Simulation summary

r²SCAN predicts that CdRh2O4 (space group Fd-3m) has a density ρ of 7.411 g/cm³, a mean NN distance of 2.075 angstrom, a unit cell dimension a of 8.816 angstrom and a mean interatomic distance between cadmium and its 4 nearest neighbouring atoms of 2.186 angstrom. When it is measured, a = 8.781 Å (spinel).

GGA-PBEsol gives magnesium nickel chromium oxide (MgNiCr2O8) (space group C2/m) a density ρ of 3.780 g/cm³, a mean NN distance of 1.707 angstrom, a unit cell dimension a of 8.194 angstrom, a unit cell dimension b of 5.459 angstrom, a lattice constant c of 6.186 angstrom and a cell angle beta (conventional cell) of 90.26 °.

GGA-PBEsol predicts that Na2AgAuTeSe (space group Pmm2) has a density ρ of 6.740 g/cm³, a mean NN distance of 2.885 angstrom, a mean interatomic distance between silver and its 12 nearest neighbouring atoms of 3.042 angstrom and a mean interatomic distance between gold and its 12 nearest neighbouring atoms of 3.042 angstrom.

r²SCAN predicts that ordered Si0.375Ge0.625 (space group P-43m) has a density ρ of 4.288 g/cm³, a mean NN distance of 2.409 angstrom, a unit cell dimension a of 5.575 angstrom, a mean interatomic distance between silicon and its 4 nearest neighbouring atoms of 2.405 angstrom and a mean interatomic distance between germanium and its 4 nearest neighbouring atoms of 2.420 angstrom.

GGA-PBEsol gives the La-Sn-Pb compound La4Sn2Pb (space group I-42d) a density ρ of 7.282 g/cm³, a mean NN distance of 3.226 angstrom, a unit cell dimension a of 9.688 angstrom, a lattice constant c of 9.721 angstrom, a mean interatomic distance between lead and its 8 nearest neighbouring atoms of 3.375 angstrom and a mean interatomic distance between tin and its 8 nearest neighbouring atoms of 3.354 angstrom.

GGA-PBEsol gives InGa2Al3As3P3 (space group P1) a density ρ of 4.044 g/cm³, a mean NN distance of 2.406 angstrom, a unit cell dimension a of 7.963 angstrom, a unit cell dimension b of 7.964 angstrom, a lattice constant c of 10.54 angstrom and a mean interatomic distance between arsenic and its 4 nearest neighbouring atoms of 2.469 angstrom.

GGA-PBE gives SrPbS2O6 (space group Pm) a density ρ of 5.005 g/cm³, a mean NN distance of 1.769 angstrom, a unit cell dimension a of 4.513 angstrom, a unit cell dimension b of 5.374 angstrom, a lattice constant c of 6.507 angstrom and a cell angle beta (conventional cell) of 107.0 °.

GGA-PBE gives the Co-Cu compound Co3Cu (space group Pm-3m) a density ρ of 8.921 g/cm³, a mean NN distance of 2.510 angstrom, a unit cell dimension a of 3.550 angstrom, a mean interatomic distance between copper and its 12 nearest neighbouring atoms of 2.510 angstrom and a mean interatomic distance between cobalt and its 12 nearest neighbouring atoms of 2.510 angstrom.

GGA-PBEsol predicts that the Ag-Rh compound Ag3Rh (space group Pm-3m) has a density ρ of 11.17 g/cm³, a mean NN distance of 2.820 angstrom, a unit cell dimension a of 3.988 angstrom, a mean interatomic distance between rhodium and its 12 nearest neighbouring atoms of 2.820 angstrom and a mean interatomic distance between silver and its 12 nearest neighbouring atoms of 2.820 angstrom.

GGA-PBE gives ordered YZn0.5Hg0.5 (space group Fm-3m) a density ρ of 7.510 g/cm³, a mean NN distance of 3.170 angstrom, a unit cell dimension a of 7.322 angstrom, a mean interatomic distance between zinc and its 8 nearest neighbouring atoms of 3.170 angstrom and a mean interatomic distance between mercury and its 8 nearest neighbouring atoms of 3.170 angstrom.

GGA-PBEsol predicts that In2AlGaP4 (space group Cm) has a density ρ of 4.119 g/cm³, a mean NN distance of 2.412 angstrom, a unit cell dimension a of 13.84 angstrom, a unit cell dimension b of 8.005 angstrom, a lattice constant c of 6.555 angstrom and a cell angle beta (conventional cell) of 90.06 °.

GGA-PBEsol predicts that ordered Hf0.25Zr0.75O2 (space group C222) has a density ρ of 5.691 g/cm³, a mean NN distance of 2.059 angstrom, a unit cell dimension a of 5.648 angstrom, a unit cell dimension b of 10.61 angstrom, a lattice constant c of 5.648 angstrom and a mean interatomic distance between zirconium and its 6 nearest neighbouring atoms of 2.092 angstrom.